{"formula": "crystalline BAs (F-43m) containing 6.25 Te_As impurities per hundred As sites (2.3×10²¹ cm⁻³)", "case": "periodically repeated neutral impurity with -43m point symmetry, at the pure host's r2SCAN lattice constants", "xc": "r2SCAN", "remark": "not checked against measurements", "average Te nearest-neighbor distance [Å]": 2.223, "Te displacement from the substitutional site [Å]": 0.00, "mean undoped-host bond length at the substitution site [Å]": 2.072}